Computed values

- Hg₂Cd₃SSe₄ in R3m, no. 160: Stillinger-Weber (force field) bulk modulus 54 GPa
- Sc2SiSe in R-3m: HSE06 (remark: without LO-TO splitting) highest zone-center phonon 353 cm⁻¹